Computed values

* tetragonal NiSiP<sub>2</sub> [P-4m2]: MACE-MPA-0 (machine-learned potential) elastic constant C<sub>44</sub> 49.14 GPa, Voigt-Reuss-Hill Poisson ratio ν<sub>VRH</sub> 0.341, speed of sound (longitudinal, polycrystalline) 5.587 km/s, speed of sound (shear waves, polycrystal) 2.746 km/s, Debye temperature (elastic) 358.1 K